Computed values

Q: What does r2SCAN+rVV10 with HSE06 band edges give for K on Cd's site in Mg3CdTe4 (P-43m) (an ordered alloy, with the pure elements as reservoirs) (remark: not converged with the cell's size; not checked against measurements)?
A: The E_form (E_F at midgap) is 0.19 eV and the most stable charge state with the Fermi level at midgap is -1 e.

Task: estimate the r2SCAN on HSE06 geometries result for In replacing Ga paired with Cd replacing Ga in α-GaN (charge +1, spin 1, about C1 symmetry, nucleus: Ga with 4 N at 1.94 Å, 3.9 Å from the atom with the most spin).
Answer: e²qQ/h for ⁶⁹Ga 6.37 MHz and Voronoi atomic spin population ρ -0.003 electrons

Task: estimate the ωB97M-V/SMD//B3LYP-D4 with 12 explicit outer waters plus a DLPNO-CCSD(T) correction found without them result for the aqueous-phase deprotonation [Bi(C2H3O2)(H2O)6]²⁺ → [Bi(C2H3O2)(OH)(H2O)4]⁺ + H⁺ + H2O (ligand, in any protonation state: acetate) (remark: the same calculation in ωB97M-V/SMD missed its lab check; the method's mean absolute error on like measurements is 1.9 log units; a structure keeps a stray imaginary mode).
Answer: pKa (25 °C) 1.9

Task: estimate the RPBE-D3(0) on r2SCAN+rVV10 geometries result for one NO molecule on suspended single-layer hexagonal BN with a 10-atom vacancy of two fused hexagonal rings, each of the 8 rim atoms bearing one H (the relaxed defect's two sides differ, and one is called the upper, at the transition state for passing through).
Answer: total magnetic moment μ_tot (spin contribution) 1 μB